| formula | symmetry | system | method | work function [eV] |
|---|---|---|---|---|
| ordered W0.5Mo0.5Si2 | Cmmm | (100)-oriented surface, 9.1 Å film | GGA-PBE | 4.28 |